Compound & Space group & System & Theory & Remark & Change in the relaxed work of separation per Li atom (its segregation energy from the crystal to the new surface, negative if it embrittles) [eV] & Relative change in the relaxed work of separation (from the pure crystal's) [%] \\
\hline
Cu & Fm-3m & cleavage through a sheet of Li on Cu sites in the (100) plane, Γ_Li = 3.92 nm⁻² (1 per 4 primitive 2D cells), cell charge q = 0, cleaved between atomic planes spaced by 1.79 Å & PBEsol on rescaled r2SCAN geometries & the same calculation in r2SCAN missed its lab check & -0.64 & -11.1 \\